r2SCAN predicts that an extra Cu atom in amorphous Sc2O3 (charge -1, mean over cells' lowest sites) (remark: this method missed its lab check; a learned potential made the glass) has a dNN of Cu of 2.06 Å.
r2SCAN predicts that an extra Cu atom in amorphous LaAlO3 (charge -1, mean over cells' lowest sites) (remark: this method missed its lab check; a learned potential made the glass) has a dNN of Cu of 1.98 Å.
r2SCAN predicts that copper interstitial in amorphous Hf2Si2O5N2 (charge state +2, averaged over the lowest-energy site in each cell) (remark: this method missed its lab check; a learned potential made the glass) has a dNN of Cu of 1.92 Å.
r2SCAN gives copper interstitial in amorphous Zr2Al2O7 (charge state 0, averaged over the lowest-energy site in each cell) (remark: this method missed its lab check; a learned potential made the glass; charge or spin leaves the guest in some cells) a dNN of Cu of 1.90 Å.
PBEsol gives substitutional Cu on the Ti site at a prismatic ⟨a⟩ edge dislocation in Ti (space group P6_3/mmc) (1/3⟨11-20⟩(1-100) slip system, line direction ξ = [0001], 1 defect per 9.2 Å of line length) a dNN(Cu) in the bulk of 2.8 Å and a Löwdin partial charge of Cu in bulk material of 0.47 e.
r2SCAN predicts that an extra Cu atom in organosilicate glass (SiCOH) with CH2 as a quarter of its bridges (charge +1, mean over cells' lowest sites) (remark: this method missed its lab check; the glass is a bond-switching model) has a dNN of Cu of 1.90 Å.
r2SCAN predicts that copper on the gallium sublattice at the As-core 30° Shockley partial dislocation in GaAs (space group F-43m) (Burgers vector 1/6⟨112⟩, line along ⟨110⟩, glide plane (111), core structure: glide set, with its core atoms paired along the line, one defect per 16.0 Å of line) has a nearest-neighbour distance of Cu in the bulk, charge state -2 of 2.35 Å and a Löwdin partial charge of Cu in the bulk for the -2 charge state of 0.74 e.
r2SCAN predicts that an extra Cu atom in amorphous TiSi2O6 (charge +2, mean over cells' lowest sites) (remark: this method missed its lab check; a learned potential made the glass) has a dNN of Cu of 1.81 Å.
r2SCAN gives perfect 60° dislocation with an interstitial Cu at its core, in Si (space group Fd-3m) (Burgers vector 1/2⟨110⟩, line along ⟨110⟩, glide plane (111), core structure: glide set, with a 5/7 ring and its core atoms paired along the line, one defect per 15.4 Å of line) a shortest bond length of Cu at the dislocation core in the +1 charge state of 2.35 Å, a Löwdin Q(Cu), core site, charge state +1 of 0.79 e, a distance from the dislocation core center to the most stable site, q = +1 of 1.5 Å and an excess Voronoi volume of its most stable site in the clean dislocation core, for charge state +1 of 3.6 %.
r2SCAN gives copper interstitial in amorphous In2O3 (charge state +2, averaged over the lowest-energy site in each cell) (remark: this method missed its lab check; a learned potential made the glass) a dNN of Cu of 1.92 Å.
r2SCAN gives one extra Cu atom in porous carbon-doped silicon oxide (SiCOH) with two methyl groups for each three Si (charge state 0, averaged over the lowest-energy site in each cell) (remark: this method missed its lab check; the glass is a bond-switching model) a dNN of Cu of 2.09 Å.
r2SCAN predicts that copper on an aluminum site at an antiphase domain boundary lying on (110) in RuAl (space group Pm-3m) (displacement vector 1/2[1-11], after lateral displacement from the ideal structure) has a nearest-neighbor distance of Cu on the site nearest the fault plane of 2.581 Å, a distance between Cu and its closest neighboring atom, far from the fault of 2.561 Å and a relaxation volume at a bulk-like site far from the fault plane of -1.2 Å3.